Crystal  Symmetry  Case  Method  Remark  Result
SmRbC2O6  C2/c, monoclinic  -  DFT-PBEsol  -  a 8.687 Å; unit cell dimension b 9.701 Å; unit-cell edge length c 7.124 Å; calculated density 4.202 g cm⁻³; mean nearest-neighbour distance 1.550 Å; angle between the a and c axes of the conventional cell 110.4 °
(11-20) Al3Cu2Co surface  P3m1, trigonal  6.8 Å film  vdW-DF-cx  doubtful  spin polarization around the Fermi energy -18.71 %